{"formula": "gaseous Sr(thd)2", "case": "thd: 2,2,6,6-tetramethyl-3,5-heptanedionato", "xc": "PBE0-D3(BJ)", "Sr-O internuclear separation (center-ligand) [angstrom]": 2.367, "central Sr atomic charge from intrinsic atomic orbitals [e]": 1.85, "QTAIM charge on the central Sr [e]": 1.71}